We ran DFT (PBEsol) on a (11-20)-oriented VMoC surface in No. 156 (5.9 Å film) and found that its DOS near EF (about ±0.2 eV) is 0.995 states/eV per atom.

We ran DFT (PBEsol) on RhCo3Pt2 in No. 164 and found that its DOS near EF (about ±0.2 eV) is 1.132 states/eV per atom, its spin polarization near the Fermi level is -54.21 % and its largest atomic spin magnetic moment is 1.967 μB.

When a (0001)-oriented TaRh3 surface in No. 166 (11.0 Å film) is calculated with DFT (r2SCAN), the DOS near EF (about ±0.2 eV) is 0.935 states/eV per atom.

We ran SOGGA on a (100) film of YbCu2Si2 (about 8 Å thick, with Ag for the outermost Cu) and found that its DOS near EF (about ±0.2 eV) is 0.425 states/eV per atom.

When a (11-20)-oriented UCu2P2 surface in No. 164 (3.8 Å film) is calculated with PBEsol+D3(BJ)-ATM, the DOS near EF (about ±0.2 eV) is 1.367 states/eV per atom, the spin polarization near the Fermi level is 93.55 % and the largest atomic spin magnetic moment is 1.849 μB.

When a (010)-oriented PtAg surface in No. 59 (11.8 Å film) is calculated with HSEsol+SOC (remark: doubtful: the cells may differ in a second way, such as a distortion that only some of them made, so their differences needn't come from the stated change), the DOS near EF (about ±0.2 eV) is 0.387 states/eV per atom.

We ran v2-sregTM on a (110)-oriented IrNiSi surface in No. 216 (3.8 Å film) and found that its DOS near EF (about ±0.2 eV) is 1.229 states/eV per atom.

We ran r2SCAN+D3(BJ)-ATM on a (100)-oriented Nb2TiMoC4 surface in No. 119 (11.0 Å film) and found that its DOS near EF (about ±0.2 eV) is 0.405 states/eV per atom.